DFT results

[r2SCAN+rVV10] C10H24CdCl2N4S2 (P-1, no. 2): C45 = -0.1 GPa, C46 = 1.2 GPa, C56 = 0.1 GPa
[r²SCAN] VSn (P6/mmm): C11 = 178 GPa, C12 = 55.6 GPa, C13 = 29.7 GPa, C33 = 193 GPa, C44 = 64.9 GPa
[r²SCAN] La3ScMg4 (P4/mmm, no. 123): C11 = 42.3 GPa, C12 = 30.8 GPa, C13 = 30.9 GPa, C33 = 46.4 GPa, C44 = 34.9 GPa, C66 = 43.5 GPa
[r2SCAN+U] WO(PO4) (C2/c, no. 15): C44 = 37.5 GPa, C55 = 154 GPa, C66 = 42.4 GPa, C15 = 75.7 GPa, C25 = -2.9 GPa, C35 = -62.0 GPa
[r²SCAN] Pd5PtCu6 (Cmmm, no. 65): C11 = 286 GPa, C12 = 84.5 GPa, C13 = 168 GPa, C22 = 286 GPa, C23 = 168 GPa, C33 = 204 GPa
[r²SCAN] TiV3N4 (Pm-3m, no. 221): C11 = 524 GPa, C12 = 160 GPa, C44 = 146 GPa
[r²SCAN] Sr2Zn15Al2 (R-3m, no. 166): C11 = 148 GPa, C12 = 41.8 GPa, C13 = 32.2 GPa, C33 = 158 GPa, C44 = 54.6 GPa, C14 = -2.4 GPa
[r²SCAN] Ca7Sn3N2 (Cmmm): C11 = 110 GPa, C12 = 27.2 GPa, C13 = 24.2 GPa, C22 = 88.1 GPa, C23 = 26.7 GPa, C33 = 110 GPa